DFT results

Calculations on KCrF6 in R-3 with r²SCAN+U yield a calculated Eg of 0.87 eV.

Calculations on RbTl2AlF6 in Fm-3m with DD-r²SCANH with spin-orbit coupling yield a calculated Eg of 7.62 eV.

With optB86b-vdW, we obtain for tetragonal BiF2OTl in P4/nmm a calculated Eg of 2.10 eV.

Calculations on tetragonal AuKSe2Tl4 in I4/mcm with r²SCAN+rVV10 yield a calculated Eg of 0.08 eV.

With hybrid DFT (HSE06), we obtain for monoclinic diyttrium tritelluride in C2/m a calculated Eg of 1.32 eV.

With DFT (r2SCAN), we obtain for hexagonal H6Rb2Ti in P-6m2 a calculated Eg of 3.07 eV.

With hybrid DFT (HSE06), we obtain for tetragonal F2HgK2 in P4/nmm a calculated Eg of 1.83 eV.

Calculations on orthorhombic AlCdGaTe4 in C2221 with hybrid DFT (HSE06) yield a calculated Eg of 1.54 eV.

Calculations on tetragonal Al2F7Rb in P4/mmm with hybrid DFT (HSE06) yield a calculated Eg of 8.07 eV.

With r²SCAN0, we obtain for LiBePO4 in Pc a calculated Eg of 9.67 eV.

With HSEsol, we obtain for AgBe3BSe5 in P1 a calculated Eg of 3.18 eV.

Calculations on monoclinic BeH4MnO4 in P21 with DFT (PBE) yield a calculated Eg of 2.05 eV.